Formula  Case  Method  Remark  Cu 2p3/2 BE (vs. E_F, one-point calibration to experiment) [eV]  Binding energy offset of the copper 2p3/2 photoemission peak from the substrate's own peak [eV]
bare Cu(100)  surface Cu atom (bonded to 8 Cu, and to N of the adsorbate; 0.2 Å above the adsorbate-free surface's top heavy atom; one of 3 alike) beside reacted Sn(NMe2)4 (split into C6H18N3Sn (on Cu) and C2H6N (on Cu)), coverage 0.99 per nm²  PBEsol ΔSCF on r²SCAN+rVV10 geometries  its lab check passed, but had no case like this; other products may be lower  932.42  -0.39